{"formula": "Y6ScSe8 (yttrium scandium selenide)", "sg": "Fm-3m", "xc": "r2SCAN+rVV10", "modulus of elasticity in shear [GPa]": 44.6, "E [GPa]": 112, "Poisson coefficient": 0.26, "crystal density [g/cm3]": 5.43, "B [GPa]": 76.2, "A^U": 1.6}
{"formula": "K2ReI2Br4", "sg": "C2/m", "xc": "r2SCAN+rVV10", "conduction-band density-of-states effective mass [mₑ]": 4.0, "CB effective density of states at 300 K [cm⁻³]": 2e+20, "E(next same-spin CB) − E(lowest CB) [eV]": 0.01, "hole effective mass [mₑ]": 2.3, "mdh* [mₑ]": 3.4, "effective density of states in the valence band at 300 K [cm⁻³]": 1.6e+20}
{"formula": "Y4Bi3Te (yttrium bismuth telluride)", "sg": "I4/mmm", "xc": "r2SCAN+rVV10", "remark": "metallic, and in good metals electrons carry most of the heat", "ratio of bulk modulus to shear modulus": 1.63, "longitudinal wave speed cL [km s⁻¹]": 3.89, "transverse acoustic velocity [km s⁻¹]": 2.26, "average elastic wave velocity vm [km s⁻¹]": 2.51, "Debye temperature (ΘD) [K]": 239, "κph,min [W/m-K]": 0.48}
{"formula": "Ba3CaGe2O8", "sg": "P-3m1", "xc": "DFT-r2SCAN", "electron mass m* in the basal (ab) plane [mₑ]": 0.42, "electron effective mass me* along the c direction [mₑ]": 0.43}
{"formula": "Al3C", "sg": "R-3m", "xc": "DFT-r2SCAN", "elastic modulus c11 [GPa]": 295, "elastic modulus c12 [GPa]": 53.6, "elastic modulus c13 [GPa]": 37.2, "elastic modulus c33 [GPa]": 264, "elastic modulus c44 [GPa]": 34.7, "elastic modulus c14 [GPa]": -20.8}
{"formula": "Na3LaTi2Nb2O12", "sg": "C2", "xc": "DFT-r2SCAN", "principal EFG component Vzz at the La site [×10²¹ V/m²]": -13.1, "EFG asymmetry parameter η at the La site": 0.95, "abs(CQ) for La [MHz]": 65.4, "highest La NQR frequency [MHz]": 12.7, "principal EFG component Vzz at the Ti site [×10²¹ V/m²]": 1.37, "EFG asymmetry parameter η at the Ti site": 0.18}
{"formula": "CsV2O5 (cesium vanadium oxide)", "sg": "P2_1/c", "xc": "r2SCAN+U", "elastic modulus c11 [GPa]": 26.6, "elastic modulus c12 [GPa]": 21.6, "elastic modulus c13 [GPa]": 10.2, "elastic modulus c22 [GPa]": 86.1, "elastic modulus c23 [GPa]": 27.5, "elastic modulus c33 [GPa]": 70.4}
{"formula": "Er-Pd-Pb compound ErPdPb", "sg": "P-62m", "xc": "DFT-r2SCAN", "interband part of Im ε(ω) at a photon energy of 0.5 eV": 17, "interband part of Im ε(ω) at a photon energy of 0.75 eV": 27, "interband part of Im ε(ω) at a photon energy of 1 eV": 44, "interband part of Im ε(ω) at a photon energy of 1.25 eV": 30, "interband part of Im ε(ω) at a photon energy of 1.5 eV": 23, "interband part of Im ε(ω) at a photon energy of 2 eV": 23}
{"formula": "KAg2NpCl8 (potassium silver neptunium chloride)", "sg": "P-1", "xc": "r2SCAN+rVV10 shifted to the HSE06 gap", "optical dielectric constant": 18.2, "RI at 589 nm": 1.96, "birefringence in the long-wavelength limit": 4.755, "double refraction for 589 nm light": 0.792, "direct absorption edge (α = 1 μm⁻¹) [eV]": 0.31, "computed absorption onset relative to the band gap [eV]": 0.10}
{"formula": "Ni-Cu compound Ni2Cu", "sg": "Immm", "xc": "DFT-r2SCAN", "DOS(EF) [per eV per atom]": 1.15}
{"formula": "Ba6SbS2Cl3", "sg": "C2/m", "xc": "r2SCAN+rVV10", "Ba 5d partial density of states at the Fermi level per eV per Ba atom": 0.62, "Sb 5s partial density of states at the Fermi level per eV per Sb atom": 0.001, "Sb 5p partial density of states at the Fermi level per eV per Sb atom": 0.061, "S 3p partial density of states at the Fermi level per eV per S atom": 0.025, "Cl 3p partial density of states at the Fermi level per eV per Cl atom": 0.026}
{"formula": "Nb3OBr7", "sg": "P3m1", "xc": "r2SCAN+rVV10", "basal-plane hole effective mass [mₑ]": 6.2, "effective mass of holes in the c direction [mₑ]": 6.2}
{"formula": "CaPbCdBr6 (calcium lead cadmium bromide)", "sg": "P-31c", "xc": "r2SCAN+rVV10", "principal EFG component Vzz at the Cd site [×10²¹ V/m²]": -0.148, "EFG asymmetry parameter η at the Cd site": 0.00, "principal EFG component Vzz at the Br site [×10²¹ V/m²]": 17.4, "EFG asymmetry parameter η at the Br site": 0.92, "abs(CQ) for Br [MHz]": 130, "highest Br NQR frequency [MHz]": 73.4}
{"formula": "PdRuTe4 (palladium ruthenium telluride)", "sg": "P2_1/c", "case": "99Ru Mössbauer parameters", "xc": "DFT-r2SCAN", "δIS (Ru, rel. to Ru metal) [mm/s]": -0.60, "eQV_zz(Ru) [mm/s]": -0.31, "principal EFG component Vzz at the Ru site [×10²¹ V/m²]": -3.97, "EFG asymmetry parameter η at the Ru site": 0.34}
{"formula": "CaCu3In2", "sg": "Cmcm", "xc": "DFT-r2SCAN", "bandwidth of hyperbolic dispersion [eV]": 0.00, "average interband contribution to Im(ε) in the 800–2500 nm range": 46}
{"formula": "BaAl2H8", "sg": "R-3m", "xc": "DFT-r2SCAN", "formation energy per atom [eV/atom]": -0.27}